YHCl2 (space group P63/mmc); DFT-LDA; m<sub>h</sub>* (harmonic average over directions) 1.639 mₑ
CO<sub>2</sub> (space group Pnma, no. 62); mBJ; m<sub>h</sub>* (harmonic average over directions) 5.115 mₑ